Calculated properties

hexagonal LuAuSi (lutetium gold silicide) [P6₃mc, #186], at the lattice parameters of LaAuSi; OFR2; electronic density of states near the Fermi level (within about 0.2 eV) 0.431 states/eV per atom
tetragonal intermetallic RuPdZn₂ [P4/mmm, #123]; PET-OMAD-S (machine-learned potential); formation energy -0.23 eV/atom
InY4Ga3 [P4/mmm]; PET-OMat-S (machine-learned potential); minimum optical phonon frequency ω_min at the Γ point (imaginary modes negative) 62.64 1/cm
monoclinic BeMg₃Te₄ (beryllium magnesium telluride) [Cm, #8]; PBEsol; conduction-band effective mass 0.19 m0
orthorhombic intermetallic Lu₂Pt₂Al [Immm, #71]; PBEsol; elastic-constant Debye temperature T_D 235.9 K
orthorhombic barium orthogermanate [Fddd, #70], at the lattice parameters of Ba₂SiO₄; PBEsol; static dielectric constant ε_0 10.0
Ta3MoW4 [Cmmm]; LDA (remark: doubtful: it includes the strain energy of another functional's geometry); formation energy -0.08 eV/atom
trigonal CsRb₂I₃ (cesium rubidium iodide) [P3̄m1, #164]; HSE06; theoretical density 3.493 g/cc; avg. NN distance r_NN 3.764 Å; lattice parameter a 5.352 Å; lattice constant c 13.12 Å; mean distance between the iodine site and the 6 closest atoms 3.786 Å
monoclinic Ge₃S₅Se [Cm, #8], (001) biaxial strain, ε = +2%; DSH; calculated band gap 1.30 eV
cubic LaSeCl [F4̄3m, #216]; HSE06; calculated smallest direct gap 4.296 eV; median energy of optical excitations 6.849 eV
tetragonal NbFr₂SeCl₅ [I4mm, #107], +1.5% uniaxial deformation along [001]; r²SCAN; static dielectric constant ε_0 6.3
AlNiF6 [R-3], on the lattice of CrNiF6; PBEsol (remark: doubtful: two programs disagree under PBEsol); electronic density of states near the Fermi level (within about 0.2 eV) 0.796 states/eV per atom; spin polarization near E_F -91.17 %; maximum atom-resolved spin moment 2.099 μ_B
CsK2Rb2F5 [C2/m]; r²SCAN; static dielectric constant ε_0 6.7
tetragonal intermetallic ZrHfMo [I4mm, #107]; MACE-MPA-0 (machine-learned potential); elastic stiffness coefficient c44 28.20 GPa; Voigt-Reuss-Hill Poisson ratio ν_VRH 0.378; polycrystalline P-wave velocity 3.982 km/s; transverse sound velocity v_t of the polycrystalline aggregate 1.765 km/s; elastic-constant Debye temperature T_D 217.3 K
rhombohedral Na₃Ag₃Sb₂ (sodium silver antimonide) [R3̄m, #166]; r²SCAN; minimum optical phonon frequency ω_min at the Γ point (imaginary modes negative) 42.52 1/cm
monoclinic La₃SbBiAs [C2/c, #15], under an applied pressure of 1.5 GPa; HSE06; volume per atom 32.7 Å³/atom
monoclinic Mo₃TaCN [Cm, #8]; PET-OMat-S (machine-learned potential); volume per atom 12.6 Å³/atom
tetragonal intermetallic Ti₃Pt₄ [I4/mmm, #139], -1.6% uniaxial deformation along [100]; HSEsol; calculated band gap 0.00 eV
cubic strontium oxide [F4̄3m, #216], at the lattice parameters of BaO; HSE06; calculated band gap 3.24 eV [measured: unstrained SrO (phase not stated): band gap = 5.7 eV (indirect, approximate)]
hexagonal intermetallic TaNi₅ [P6̄2m, #189]; BEEF-vdW; calculated band gap 0.00 eV
tetragonal intermetallic AgCu₅ [P4/mmm, #123]; PET-MAD-S 1.6 (machine-learned potential); volume per atom 12.5 Å³/atom
cubic AsCu₃ [Pm3̄m, #221], under an applied pressure of 3 GPa; r²SCAN; electronic density of states near the Fermi level (within about 0.2 eV) 0.270 states/eV per atom
BAsO4 [F-43m], on the lattice of BNbO4; r²SCAN (remark: doubtful: two programs disagree under PBEsol); minimum optical phonon frequency ω_min at the Γ point (imaginary modes negative) 46.71 1/cm
Ca3STe2 [I4/mmm]; PBEsol+D3 (remark: doubtful); conduction-band effective mass 0.38 m0